DFT results

compound  space group  system  method  result
GeSi₂  P3̄m1  -  GGA-PBEsol  mean atomic volume 20.8 Å^3/atom
MgHf₂N  Cmcm  using the Hf₂ZnN cell parameters  HSE  electronic density of states near the Fermi level (within about 0.2 eV) 0.294 states/eV per atom
Ba2PoTe  P4/mmm  -  RPA@r2SCAN  mixing energy relative to BaPo and BaTe in the Fm3̄m structure 3.083 meV atom⁻¹
Ti₃MgC  Pm3̄m  -  r²SCAN  EPC constant λ 0.295; mean free path of electrons at 300 K 4.570 nm
Ge5Si3  Cm  +2% biaxial strain in the (010) plane  GFN1-xTB (tight binding)  mean atomic volume 24.1 Å^3/atom
LaN₂  I4/mmm  -  GGA-PBEsol  electronic density of states near the Fermi level (within about 0.2 eV) 0.645 states/eV per atom; mean carrier speed at the Fermi energy 4.672 10⁵ m/s; Drude plasma energy ħω_p averaged over directions 5.755 eV; free-carrier plasma energy in the ab plane 4.962 eV; c-axis unscreened plasma energy 7.078 eV; (ρλ)_avg over directions 8.556 10⁻¹⁶ Ω m²
Ti2IrSi3  P4/mmm  -  r²SCAN  ρ_calc 7.375 g/cc; average nearest-neighbor distance 2.634 angstrom; lattice constant a 2.814 angstrom; lattice parameter c 10.58 angstrom; avg. NN distance at the Ti site (8 neighbors) 2.706 angstrom
SrCaI4  P2/m  -2% biaxial strain in the (100) plane  rVV10  lowest q = 0 optical phonon frequency ν_opt (minus sign if imaginary) 40.12 cm-1
Fe₂Si  P3̄m1  +0.75% shear deformation between [0001] and [112̄0]  GGA-PBEsol  electronic density of states near the Fermi level (within about 0.2 eV) 0.573 states/eV per atom; DOS spin polarization near EF 54.40 %; largest local spin magnetic moment μ_spin 2.552 Bohr magnetons; strain energy 0.228 meV atom⁻¹; τ 0.928 GPa
PdCuIn2  Fm-3m  -  GGA-PBEsol  mean atomic volume 16.8 Å^3/atom
GeGaAsSe  P3m1  -  rev-vdW-DF2  GH 21.01 GPa; VRH Young's modulus 51.60 GPa; c11 102.2 GPa; c12 22.70 GPa; c13 17.74 GPa
GaCu₂ScO₄  P3̄m1  external pressure of 8 GPa  PET-OMat-S+D3(BJ) (machine-learned potential)  mean atomic volume 11.3 Å^3/atom